Formula  System  Functional  Remark  Result
clean (0001)-oriented α-Al$_2$O$_3$ surface  C atom (bonded to H, N and C; C-N 1.35 Å, C-C 1.40 Å) of intact adsorbed pyrrole, adsorption density 0.73 nm⁻²  r2SCAN ΔSCF on r2SCAN+rVV10 geometries  -  BE(C 1s) relative to E$_{vac}$ of the surface prior to adsorption (single-line experimental calibration) 290.98 eV
α-cristobalite SiO$_2$(101) slab with single (Q3) silanols at a coverage of 4.9 nm⁻²  C atom (in C7H11HfO2; bonded to 3 H and C) of the adsorbed product of the step O-Hf(MeCp)2(OMe)* + H2O → O-Hf(MeCp)(OH)(OMe)* + MeCpH (earlier: Hf(MeCp)2Me(OMe) binds at O-H and loses Me as CH4), adsorption density 0.61 nm⁻²  r2SCAN ΔSCF on r2SCAN+rVV10 geometries  its lab check passed, but had no case like this; the product may have lower forms  BE(C 1s) relative to E$_{vac}$ of the surface prior to adsorption (single-line experimental calibration) 290.65 eV
bare Ru(0001)  C atom (in C5H5; bonded to H and 2 C, and to 2 Ru of the surface) of the adsorbed product of the step RuCp2 → Ru(C5H5)* + C5H5*, coverage 0.99 per nm²  r2SCAN ΔSCF on r2SCAN+rVV10 geometries  its lab check passed, but had no case like this; the product may have lower forms  C 1s binding energy (referenced to the Fermi level, calibrated to one measured line) 284.50 eV
gaseous carbon tetrachloride (CCl4)  C atom (bonded to 4 Cl), free molecule  PBEsol ΔSCF on r2SCAN+rVV10 geometries  -  C 1s binding energy (referenced to the vacuum level, calibrated to one measured line) 296.58 eV; C 1s CLS relative to C coordinated to 4 H in an isolated CH$_4$ molecule 5.74 eV
clean (110) surface of molybdenum  C atom (bonded to H and 2 C, and to 2 Mo of the surface; one of 2 alike) of intact adsorbed pyrrole, adsorption density 0.89 nm⁻²  PBEsol ΔSCF on r2SCAN+rVV10 geometries  its lab check passed, but had no case like this  C 1s binding energy (referenced to the Fermi level, calibrated to one measured line) 284.43 eV
Si(100)(2×1) with 0.5 ML OH and 0.5 ML H paired on each dimer, with OH confined to one side of the row  C atom (bonded to 3 H and Al; one of 2 alike) of intact adsorbed AlHMe2, adsorption density 0.85 nm⁻²  HSE06 ΔSCF on r2SCAN+rVV10 geometries  its lab check passed, but had no case like this  BE(C 1s) relative to E$_{vac}$ of the surface prior to adsorption (single-line experimental calibration) 287.35 eV
bare (110) face of GaAs  C atom (in C2H5; bonded to 3 H and C) of reacted ZnEt2 (split into C2H5Zn (on As) and C2H5 (on Ga)), adsorption density 0.74 nm⁻²  r2SCAN ΔSCF on r2SCAN+rVV10 geometries  its lab check passed, but had no case like this; other products may be lower  BE(C 1s) relative to E$_{vac}$ of the surface prior to adsorption (single-line experimental calibration) 289.31 eV
hydroxylated monoclinic HfO$_2$(-111) surface (2.3 terminal OH/nm², 2.3 bridging OH/nm²)  C atom (in C9H21HfO3; bonded to H, O and 2 C; one of 3 alike) of the adsorbed product of the step O-H* + Hf(OiPr)4 → O-Hf(OiPr)3* + iPrOH, adsorption density 0.76 nm⁻²  r2SCAN ΔSCF on r2SCAN+rVV10 geometries  its lab check passed, but had no case like this; the product may have lower forms  BE(C 1s) relative to E$_{vac}$ of the surface prior to adsorption (single-line experimental calibration) 291.83 eV
bare (110) face of RuAl  C atom (in CO; bonded to O, and to Ru of the surface) of reacted COS (split into CO (on Ru) and S (on Al and Ru)), adsorption density 1.00 nm⁻²  r2SCAN ΔSCF on r2SCAN+rVV10 geometries  its lab check passed, but had no case like this; other products may be lower  C 1s binding energy (referenced to the Fermi level, calibrated to one measured line) 285.65 eV
clean (111) surface of iridium  C atom (bonded to 3 F and C; C-F 1.34 to 1.35 Å, C-C 1.52 Å) of intact adsorbed hexafluoroacetylacetone (enol), adsorption density 0.98 nm⁻²  PBEsol ΔSCF on r2SCAN+rVV10 geometries  its lab check passed, but had no case like this  C 1s binding energy (referenced to the Fermi level, calibrated to one measured line) 291.24 eV
clean (010)-oriented NiSi surface (Pnma convention, b shorter than a and c)  C atom (in CH3; bonded to 3 H, and to Si of the surface) of reacted AlHMe2 (split into CH4Al (on Ni and Si) and CH3 (on Si)), adsorption density 0.89 nm⁻²  r2SCAN ΔSCF on r2SCAN+rVV10 geometries  its lab check passed, but had no case like this; the thin slab distorts; the surface is metastable, as it has a lower form; other products may be lower  C 1s binding energy (referenced to the Fermi level, calibrated to one measured line) 283.49 eV
clean (111) surface of copper  C atom (in C6H16NSi; bonded to 3 H and C; one of 4 alike) of reacted SiH3(NiPr2) (split into C6H16NSi (on Cu) and H (on Cu)), adsorption density 1.14 nm⁻²  RPBE ΔSCF on r2SCAN+rVV10 geometries  its lab check passed, but had no case like this; other products may be lower; the hole is probably overscreened in this small cell; a charge-transfer final state, so the main line may lie higher  C 1s binding energy (referenced to the Fermi level, calibrated to one measured line) 285.35 eV
gaseous formaldehyde (HCHO)  C atom (bonded to 2 H and O), free molecule  r2SCAN ΔSCF on r2SCAN+rVV10 geometries  -  C 1s binding energy (referenced to the vacuum level, calibrated to one measured line) 294.64 eV; C 1s CLS relative to C coordinated to 4 H in an isolated CH$_4$ molecule 3.80 eV; initial-state contribution to the C 1s core-level shift relative to C bonded to 4 H in gas-phase CH$_4$ 3.41 eV; electronic relaxation part of the carbon 1s XPS shift, referenced to C attached to 4 H in CH$_4$ vapour 0.39 eV
clean (110) surface of tungsten  C atom (in C6H13S; bonded to 2 H and 2 C; C-C 1.52 to 1.53 Å) of reacted HexSH (split into C6H13S (on W) and H (on W)), adsorption density 0.88 nm⁻²  RPBE ΔSCF on r2SCAN+rVV10 geometries  its lab check passed, but had no case like this; other products may be lower  C 1s binding energy (referenced to the Fermi level, calibrated to one measured line) 285.19 eV